Calculated properties

We ran SCAN on trigonal ordered Rb0.5Li0.5AgTe (P-3m1) and found that its calculated E_gap is 0.88 eV.